First-principles data

* Ba3Ta2Si2N8 in Pca21: r²SCAN B_0 82 GPa